Simulation summary

| compound | symmetry | theory | result |
|---|---|---|---|
| Ca5Cu2Zn | I4/mcm | r2SCAN | magnitude of the Zn quadrupole coupling constant 3.63 MHz; highest Zn NQR frequency 1.09 MHz |
| CrH2MgO10P2V | P-1 | r2SCAN+U | magnitude of the Cr quadrupole coupling constant 4.38 MHz; highest Cr NQR frequency 2.50 MHz; main component Vzz of the EFG tensor at V -8.12 ×10²¹ V/m²; EFG asymmetry (V) 0.34; magnitude of the V quadrupole coupling constant 10.2 MHz; highest V NQR frequency 2.16 MHz |
| AlO(OH) | Pmn21 | r2SCAN | magnitude of the H quadrupole coupling constant 0.143 MHz; highest H NQR frequency 0.110 MHz |
| LiTlTcCl6 | P-31c | r2SCAN+rVV10 | magnitude of the Cl quadrupole coupling constant 29.5 MHz; highest Cl NQR frequency 14.9 MHz |
| BrHPt | Ama2 | r2SCAN+rVV10 | magnitude of the Br quadrupole coupling constant 278 MHz; highest Br NQR frequency 142 MHz |
| LiNa2O6Pt2 | C2/m | r2SCAN | magnitude of the Li quadrupole coupling constant 0.040 MHz; highest Li NQR frequency 0.020 MHz |
| As2GeNi5 | Immm | r2SCAN | magnitude of the As quadrupole coupling constant 79.2 MHz; highest As NQR frequency 40.5 MHz |
| MoSi6V2 | C222 | r2SCAN | magnitude of the Mo quadrupole coupling constant 2.10 MHz; highest Mo NQR frequency 0.628 MHz |
| Ag2Zr3OF12 | R-3m | r2SCAN | magnitude of the O quadrupole coupling constant 0.105 MHz; highest O NQR frequency 0.031 MHz |
| AlMnPt6 | P4/mmm | r2SCAN | magnitude of the Al quadrupole coupling constant 0.662 MHz; highest Al NQR frequency 0.199 MHz |
| In2NZr4 | I41/amd | r2SCAN | magnitude of the N quadrupole coupling constant 1.22 MHz; highest N NQR frequency 0.913 MHz |
| Cl4F2K2Re | I4/mmm | r2SCAN+rVV10 | magnitude of the Re quadrupole coupling constant 990 MHz; highest Re NQR frequency 297 MHz; main component Vzz of the EFG tensor at Cl 12.9 ×10²¹ V/m²; EFG asymmetry (Cl) 0.05; magnitude of the Cl quadrupole coupling constant 25.5 MHz; highest Cl NQR frequency 12.8 MHz |
| F4LiMn | P21/c | r2SCAN+U | magnitude of the Mn quadrupole coupling constant 24.2 MHz; highest Mn NQR frequency 7.24 MHz |
| germanium arsenide | R-3m | r2SCAN+rVV10 | magnitude of the As quadrupole coupling constant 76.7 MHz; highest As NQR frequency 38.4 MHz |
| F5ORb2V | I4mm | r2SCAN | magnitude of the V quadrupole coupling constant 11.5 MHz; highest V NQR frequency 2.45 MHz; main component Vzz of the EFG tensor at O -3.70 ×10²¹ V/m²; EFG asymmetry (O) 0.00; magnitude of the O quadrupole coupling constant 2.29 MHz; highest O NQR frequency 0.688 MHz |
| Al3PtSi2Zr3 | P-62m | r2SCAN | magnitude of the Al quadrupole coupling constant 5.37 MHz; highest Al NQR frequency 1.59 MHz; main component Vzz of the EFG tensor at Si -2.38 ×10²¹ V/m²; EFG asymmetry (Si) 0.00 |